DFT results

## bare Ru(0001) versus amorphous SiO2 with 4.1 OH per nm², initial uptake of bis(2,4-dimethylpentadienyl)ruthenium after the inhibitor (dimethylamino)trimethylsilane (100 Pa; a layer with a one-molecule gap in each cell wherever it stays), precursor at 10 Pa
transition-state theory on rev-vdW-DF2//r²SCAN+rVV10 (no better than guessing on published processes) results
remark: this method missed its lab check on sticking probabilities; first steps on ideal surfaces, not a film's selectivity; one patch of a glass that a learned potential made; the slab has a lower form; this approach missed its lab check on selectivity; uptake on Ru(0001) may be too high; uptake on SiO2 may be too high
log10(R_Ru(0001)/R_SiO$_{2}$) for uptake at 150 °C: 15.0
log10(R_Ru(0001)/R_SiO$_{2}$) for uptake at 250 °C: 13.1